Computed values

Task: estimate the LAK on r²SCAN geometries result for an O atom (bonded to 3 In and 1 Ga; to 2 In and 1 Ga without the defect; 3.31 Å from the defect) at an O vacancy holding two H (charge 0; as two H on metals; the missing O was bonded to 2 In, 1 Ga and 1 Zn; nearest metals Zn at 1.9 Å, In at 2.2 Å, Ga at 2.3 Å, In at 2.6 Å and Zn at 3.1 Å) in amorphous indium gallium zinc oxide with an atomic ratio of In:Ga:Zn = 2:1:2 (remark: such values missed their lab check; a learned potential made the glass; includes a lasting rearrangement of the glass).
Answer: ¹⁷O NMR quadrupolar coupling parameter C_Q 4.31 MHz

Q: What does HSE06 hybrid DFT give for nitrogen on the silicon site in beta-trisilicon tetranitride (charge -2, spin 1/2, about C1 symmetry, nucleus: Si with 4 N at 1.71 to 1.74 Å, 2.52 Å from the atom with the most spin)?
A: The N↑ − N↓ in the atom's Voronoi cell is 0.018 electrons, the net s-electron spin within the atom's projector augmented-wave sphere is 0.005 electrons, the integrated p spin density inside the atomic PAW sphere is 0.008 electrons and the d-orbital spin population in the atom's PAW sphere is 0.004 electrons.

Task: estimate the RPBE//rev-vdW-DF2 result for the dissociation of adsorbed Mo(NH2)(OH) into adsorbed MoO(NH2) and H on Mo/N-terminated β-Mo2N(001) (remark: the program warned about an electronic state).
Answer: barrier height from the adsorbed reactant to the transition state 0.88 eV

Task: estimate the DFT-LDA result for a vdW heterojunction of 1L PtS2 on 1L HfS2 with antiparallel AbC-BaC stacking order (sites lettered from the bottom, anions in capitals, strained to a common lattice) (remark: not checked against measurements).
Answer: total energy minus that of the AbC AcB-stacked structure 15.76 meV per unit cell, interlayer gap Δz between the interfacial atomic planes 2.839 Å, out-of-plane potential difference (top minus bottom, in vacuum) -239.4 mV, interlayer shear frequency ωS in the rigid-layer model 14.4 1/cm and interlayer breathing mode of rigid layers 29.7 1/cm

Task: estimate the r²SCAN+rVV10 result for initially clean Cu(110) after adsorption of 11.2 N atoms per nm² (0.72 nm² cell) (remark: a rebuilt layer, which a real surface needn't reach; from a provisional projection).
Answer: average ICOHP per intact Cu–Cu back bond before the surface is modified, for a lifted surface Cu that goes on to bind 2 added N -0.88 eV and ICOHP_avg of the unbroken back bonds to Cu following modification (raised surface Cu bearing 2 added N) -0.47 eV

Task: estimate the r²SCAN+rVV10//rev-vdW-DF2 result for MoO2F adsorbed on Mo(111) (remark: the same calculation in rev-vdW-DF2 missed its lab check on binding energies).
Answer: Gibbs adsorption energy within the harmonic approximation at 200 °C and 10 Pa -5.71 eV, Gibbs adsorption energy within the harmonic approximation at 300 °C and 10 Pa -5.40 eV and Gibbs adsorption energy within the harmonic approximation at 400 °C and 10 Pa -5.10 eV

Q: What does r2SCAN meta-GGA give for the Σ15 (5-12)[11-2] symmetric tilt grain boundary in bcc W (remark: this method missed its lab check)?
A: The GB energy is 2.817 J/m² and the excess volume per area, ΔV/A is 0.34 Å.

Q: What does ωB97M-V//ωB97X-D3(BJ) give for the gas-phase dissociative ionization e⁻ + InMe2(OPh) → InMe2 + OPh⁺ + 2 e⁻ (remark: not checked against measurements)?
A: The Eth (thermochemical, 0 K) is 11.44 eV.

Q: What does HSE06 hybrid DFT give for Ti on Hf's site in monoclinic HfO2 [P21/c] (charge -1, spin 1/2, about C1 symmetry, nucleus: Hf with 7 O at 2.04 to 2.29 Å, 3.22 Å from the atom with the most spin) (remark: hardly checked against measurements for such a metal; the isotropic part lacks core polarization)?
A: The A_iso(¹⁷⁷Hf) is 4.07 MHz and the axial hyperfine constant b of hafnium-177 with A∥ = a + 2b is 0.18 MHz.

Q: What does PBEsol on rescaled r²SCAN geometries give for a free-standing 0.43 nm thick (0001) film of WC [P-6m2] (3 atomic layers, both faces W-terminated)?
A: The electronic density of states at the Fermi energy, N(EF) is 0.321 states/(eV atom).

Task: estimate the HSE06 hybrid DFT result for CaNi2P2 [I4/mmm, no. 139] (remark: not checked against measurements).
Answer: areal ballistic conductance for transport normal to the (001) plane 0.635 ×10¹⁵ S/m², areal ballistic conductance for transport normal to the (100) plane 0.579 ×10¹⁵ S/m², areal ballistic conductance for transport normal to the (110) plane 0.568 ×10¹⁵ S/m², areal ballistic conductance for transport normal to the (101) plane 0.590 ×10¹⁵ S/m², areal ballistic conductance for transport normal to the (111) plane 0.572 ×10¹⁵ S/m² and orientation-averaged ballistic conductance per unit area 0.600 ×10¹⁵ S/m²

Q: What does PBEsol + Boltzmann transport with a constant mean free path give for ScCuSi [Pnma, no. 62] (r2SCAN structure, axes b < a < c) (remark: not checked against measurements)?
A: The transverse orbital magnetoresistance Δρ/ρ at Bλ = 100 T nm (averaged over three axes) is 2.5 %, the transverse orbital magnetoresistance Δρ/ρ at Bλ = 1000 T nm (averaged over three axes) is 56 %, the three-axis-averaged longitudinal orbital magnetoresistance at Bλ = 100 T·nm is 0.73 % and the three-axis-averaged longitudinal orbital magnetoresistance at Bλ = 1000 T·nm is 10 %.